the reaction MoOCl4(g) + 5 BH3(g) → Mo(s) + 4 BH2Cl(g) + BH2OH(g) + 2 H2(g) was studied in rev-vdW-DF2 (remark: this method missed its lab check, putting depositions too far uphill), where its ZPE-uncorrected reaction energy (electronic energies only) equals -4.46 eV, its reaction free energy at 200 °C with each gas at 1 bar equals -5.07 eV, its reaction free energy at 300 °C with each gas at 1 bar equals -5.21 eV and its reaction free energy at 400 °C with each gas at 1 bar equals -5.34 eV.

Within r2SCAN-D4/SMD//B3LYP-D4, the aqueous cleavage of the Si-N bond of Si(OH)3-NHCH3 (a cluster model of SiCN) by HF (3 further explicit waters, etchant at 1 mol/L, associative path) (remark: this method missed its lab check; the change with temperature is unreliable; ωB97M-V's Si-N barriers are far below those from measured etch rates) is found to have a common logarithm of the transition-state theory (TST) rate per bond per second in 1 molar etchant at 80 °C of 10.1.